Computed values

Q: What does r2SCAN+rVV10 on rescaled r2SCAN geometries give for a boron interstitial defect in V$_{2}$N (space group P$\bar{3}$1m, No. 162) (B$_{2}$H$_{6}$ and H$_{2}$ partial pressures of 1 bar each, compound formation neglected) (remark: not checked against measurements; the lowest interstitial has a host atom off its site, which may take a high barrier to reach; in the undisturbed crystal it would dissolve less, bind to vacancies more strongly and perhaps move faster; beyond the dilute limit, so only a formal value)?
A: The base-10 logarithm of the solid solubility of boron at 100 °C in atoms per matrix atom is -1.7, the base-10 logarithm of the solid solubility of boron at 400 °C in atoms per matrix atom is 1.1 and the base-10 logarithm of the solid solubility of boron at 800 °C in atoms per matrix atom is 2.5.

Task: estimate the HSE06 result for Si on Zr's site in monoclinic ZrO2 (space group P21/c) (neutral, Si relaxed off the site).
Answer: d(Si–O) for the 7th closest O atom among the neighbours of Si and of its initial site 2.96 Å and Si–O bond-stretching force constant (7th closest O atom among the neighbours of Si and of its original site) -1.4 eV/Å²